Simulation summary

Task: estimate the transition-state theory on ωB97M-V//r2SCAN+rVV10 result for the reaction [C6H6N]* + Ru(tmm)(CO)3 → [C6H6N]Ru(tmm)(CO)2* + CO (Ru(tmm)(CO)3 = tricarbonyl(trimethylenemethane)ruthenium) at a full inhibitor layer of aniline (bound by aniline + OH* → C6H6N* + H2O; 2.3 per nm²) on hydroxylated m-ZrO2(-111) surface (4.5 bridging OH/nm²) (supercell area 1.33 nm², p_gas = 10 Pa) (remark: not checked against measurements; an unconfirmed saddle; the separated products may be too high; with estimated vibrations).
Answer: base-10 logarithm of the per-site net rate in s⁻¹ at 150 °C, assuming no competing reactions -12.0, base-10 logarithm of the per-site net rate in s⁻¹ at 250 °C, assuming no competing reactions -9.8 and base-10 logarithm of the per-site net rate in s⁻¹ at 350 °C, assuming no competing reactions -8.3

Q: What does transition-state theory on HSE06-D3(BJ)//r2SCAN+rVV10 give for the reaction [C6H5N]H* + MoCp2H2 → [C6H5N]MoH(C5H5)2* + H2 (MoCp2H2 = bis(cyclopentadienyl)dihydridomolybdenum) at a full inhibitor layer of aniline (bound by aniline + OH* → C6H6N* + H2O; 4.5 per nm²) on amorphous Al2O3 with 7.2 OH per nm² (1.11 nm² cell, gas at 10 Pa) (remark: not checked against measurements; from a constrained structure, not a true saddle; one patch of a glass that a learned potential made; the final products' energy is unknown; the slab has a lower form; with estimated vibrations)?
A: The base-10 logarithm of the per-site net rate in s⁻¹ at 150 °C, assuming no competing reactions is -73.0, the base-10 logarithm of the per-site net rate in s⁻¹ at 250 °C, assuming no competing reactions is -59.2 and the base-10 logarithm of the per-site net rate in s⁻¹ at 350 °C, assuming no competing reactions is -49.9.

Q: What does transition-state theory on rev-vdW-DF2//r2SCAN+rVV10 give for the reaction N-H* + Ru(tmm)(CO)3 → N-Ru(CO)3(tmm·H)* (Ru(tmm)(CO)3 = tricarbonyl(trimethylenemethane)ruthenium) at a full inhibitor layer of trichloro(propyl)silane (bound by Si(nPr)Cl3 + H* → SiC3H7Cl2* + HCl; 2.6 per nm²), less one molecule per cell, on amorphous Si3N4 surface with 4.3 NH2 nm⁻² and 4.3 NH nm⁻² (supercell area 1.16 nm², p_gas = 10 Pa) (remark: not checked against measurements; from a constrained structure, not a true saddle; its edge-sharing tetrahedra may be unusually reactive; one patch of a glass that a learned potential made; the product can fall back, so it assumes a further step that takes 1 s; the slab has a lower form; the true top may be higher; with estimated vibrations)?
A: The base-10 logarithm of the per-site net rate in s⁻¹ at 150 °C, assuming no competing reactions is -25.0, the base-10 logarithm of the per-site net rate in s⁻¹ at 250 °C, assuming no competing reactions is -22.9 and the base-10 logarithm of the per-site net rate in s⁻¹ at 350 °C, assuming no competing reactions is -21.3.

Q: What does transition-state theory on ωB97M-V//r2SCAN+rVV10 give for the reaction OH* + OctSH → C8H17S* + H2O (OctSH = 1-octanethiol) on amorphous SiO2 film surface with an areal OH density of 4.1/nm² (supercell area 2.90 nm², p_gas = 10 Pa) (remark: r2SCAN+rVV10 missed its lab check on sticking probabilities; one patch of a glass that a learned potential made; the slab has a lower form)?
A: The base-10 logarithm of the per-site net rate in s⁻¹ at 150 °C, assuming no competing reactions is -13.9, the base-10 logarithm of the per-site net rate in s⁻¹ at 250 °C, assuming no competing reactions is -11.9, the base-10 logarithm of the per-site net rate in s⁻¹ at 350 °C, assuming no competing reactions is -10.5 and the base-10 logarithm of the per-site net rate in s⁻¹ at 450 °C, assuming no competing reactions is -9.5.

Q: What does transition-state theory on rev-vdW-DF2//r2SCAN+rVV10 give for the reaction Ru(dmpd)2 → C14H21Ru* + H* (by C-H scission; Ru(dmpd)2 = bis(2,4-dimethylpentadienyl)ruthenium) at a full inhibitor layer of acetic acid (bound by AcOH → C2H3O2* + ½ H2; 7.6 per nm²) on bare Ru(0001) (1.57 nm² cell, gas at 10 Pa) (remark: not checked against measurements; from a constrained structure, not a true saddle; the final products' energy is unknown; the inhibitors move aside, over an unknown barrier; with estimated vibrations)?
A: The base-10 logarithm of the per-site net rate in s⁻¹ at 150 °C, assuming no competing reactions is -50.8, the base-10 logarithm of the per-site net rate in s⁻¹ at 250 °C, assuming no competing reactions is -41.6 and the base-10 logarithm of the per-site net rate in s⁻¹ at 350 °C, assuming no competing reactions is -35.3.

Task: estimate the transition-state theory on optB88-vdW//r2SCAN+rVV10 result for the reaction [C8H17S]* + Ru(EtCp)2 → EtCp* + [C8H17S]Ru(EtCp) (Ru(EtCp)2 = bis(ethylcyclopentadienyl)ruthenium) at a full inhibitor layer of 1-octanethiol (bound by OctSH → C8H17S* + ½ H2; 6.1 per nm²) on clean Cu(111) (supercell area 1.48 nm², p_gas = 10 Pa) (remark: not checked against measurements; an inhibitor lifts off the surface, over an unknown barrier; from a constrained structure, not a true saddle; the final products' energy is unknown; with estimated vibrations).
Answer: base-10 logarithm of the per-site net rate in s⁻¹ at 150 °C, assuming no competing reactions -97.2, base-10 logarithm of the per-site net rate in s⁻¹ at 250 °C, assuming no competing reactions -78.8 and base-10 logarithm of the per-site net rate in s⁻¹ at 350 °C, assuming no competing reactions -66.2

Q: What does transition-state theory on optB88-vdW//r2SCAN+rVV10 give for the reaction SiMe2(nBu)(NMe2) → C8H20NSi* + H* (by C-H scission, on the surface's metal atoms; SiMe2(nBu)(NMe2) = butyl(dimethylamino)dimethylsilane) on clean (100)-oriented TiN surface (supercell area 1.16 nm², p_gas = 10 Pa) (remark: r2SCAN+rVV10 missed its lab check on sticking probabilities; assumes that the H is carried off; crowded by its periodic images)?
A: The base-10 logarithm of the per-site net rate in s⁻¹ at 150 °C, assuming no competing reactions is -4.4, the base-10 logarithm of the per-site net rate in s⁻¹ at 250 °C, assuming no competing reactions is -3.6, the base-10 logarithm of the per-site net rate in s⁻¹ at 350 °C, assuming no competing reactions is -3.7 and the base-10 logarithm of the per-site net rate in s⁻¹ at 450 °C, assuming no competing reactions is -3.7.

Q: What does transition-state theory on optB88-vdW//r2SCAN+rVV10 give for the reaction Mo(CO)6 → Mo(CO)5* + CO* at a full inhibitor layer of CF3COOH (bound by CF3COOH → C2OF3* + O* + ½ H2; 3.4 per nm²) on clean W(110) (supercell area 1.48 nm², p_gas = 10 Pa) (remark: not checked against measurements; a higher saddle may lie on the way; the inhibitors move aside, over an unknown barrier; the product can fall back, so it assumes a further step that takes 1 s; with estimated vibrations)?
A: The base-10 logarithm of the per-site net rate in s⁻¹ at 150 °C, assuming no competing reactions is -14.5, the base-10 logarithm of the per-site net rate in s⁻¹ at 250 °C, assuming no competing reactions is -14.7 and the base-10 logarithm of the per-site net rate in s⁻¹ at 350 °C, assuming no competing reactions is -14.8.